[hybrid DFT (HSE06)] Ga1 N2 Sc1 (Cm, no. 8), under uniaxial strain of -2% in the [010] direction: calculated smallest valence-to-conduction band gap at the same k-point = 3.178 eV, strain energy E_s = 3.279 meV atom⁻¹, uniaxial stress (+ tensile, − compressive) = -4.252 GPa